DFT results

SrPdAuAg intermetallic (I-4m2) | r2SCAN+SOC | formation enthalpy: -0.35 eV/atom
WYBaNaO6 (F-43m) | vdW-DF2 | formation enthalpy: -3.09 eV/atom
GaInLi2Se2Te2 (C2) | PET-OMat-S (machine-learned potential) | volume: 28.8 Å^3/atom
GaPO2Se2 (P1) | r2SCAN | wavenumber of the lowest-lying optical phonon at the Brillouin zone centre (negative if imaginary): 70.18 cm⁻¹ | orientationally averaged electronic relative permittivity ε_r,∞: 4.238 | static refractive index n(0) averaged over directions: 2.059
delta-SnAu (P6_3/mmc) | HSE12s | theoretical energy band gap: 0.00 eV; vs measured: band gap = 0 eV (B8_1, a metal, no gap)
Ni5SiAs (P4/mmm), +1% uniaxial strain along [001], other dimensions held | PET-OMat-S (machine-learned potential) | wavenumber of the lowest-lying optical phonon at the Brillouin zone centre (negative if imaginary): 135.3 cm⁻¹
cesium lithium antimonide (CsLi2Sb) (Pmmn) | LDA (VWN) (remark: doubtful) | hole effective mass (harmonic mean over directions): 0.337 m_e
A15 IrNb3, -0.5% (001) biaxial strain | HSE06 | wavenumber of the lowest-lying optical phonon at the Brillouin zone centre (negative if imaginary): 122.6 cm⁻¹